* ordered MgSn₀.₂₅Ge₀.₂₅Si₀.₅N₂ in P1, ε_[001] = +2%, uniaxial: DFT-r2SCAN harmonic average of the effective mass of holes over crystal directions 1.731 mₑ
* Mn₃Cr₂InO₉ in P6₃cm: PBE+U net magnetic moment μ 1.20 Bohr magnetons per atom
* ordered Hg₀.₂₅Zn₀.₇₅Te in P3m1: Stillinger-Weber (force field) Voigt–Reuss–Hill shear modulus 18.52 GPa, Young's modulus (Voigt–Reuss–Hill average) 49.40 GPa, C11 78.76 GPa, C12 38.47 GPa, C13 34.15 GPa, C33 74.88 GPa
* Zr₃O in P6₃22, ε_[112̄0] = -0.5%, uniaxial: DFT-PBEsol calculated energy band gap 0.00 eV
* Nb₂VCN₂ in P3m1, keeping the TiNb₂CN₂ lattice: r2SCAN+rVV10 calculated energy band gap 0.00 eV
* ordered Cd₀.₅Hg₀.₅S₀.₅Se₀.₅ in P3m1, -1% biaxial strain parallel to (0001): Stillinger-Weber (force field) strain energy per atom 1.830 meV per atom, average in-plane normal stress (+ tensile, − compressive) -1.124 GPa
* SnCS₄ in C2/m: DFT-PBE volume 27.3 Å^3/atom
* Mg₂HgSeTe₂ in P3m1, +1.2% biaxial strain parallel to (0001): DFT-PBEsol a-axis lattice constant 4.527 Å, lattice parameter c 10.72 Å, crystal density 5.091 g cm⁻³, mean nearest-neighbor separation 2.701 Å, minimum distance from Hg to its nearest neighbors 2.796 Å, first-shell Hg bond distance (max.) 2.817 Å
* K₃Cl₂I in P6̄m2, under 2 GPa pressure: DFT-PBEsol effective mass of electrons 0.41 mₑ
* InScSi₂O₇ in C2, ε_biax = +2% in the (001) plane, all other strains zero: DFT-PBEsol mean nearest-neighbor separation 1.736 Å, minimum distance from Sc to its nearest neighbors 2.118 Å, first-shell Sc bond distance (max.) 2.211 Å
* ordered HfS₀.₅Se₀.₅Te in P3m1: rev-vdW-DF2 (remark: doubtful) near-Fermi-level density of states (DOS, window half-width ≈ 0.2 eV) 0.382 states/eV per atom
* TiScC₂ in R3̄m, ε_[0001] = -2%, uniaxial: SevenNet-l3i5 (machine-learned potential) volume 11.2 Å^3/atom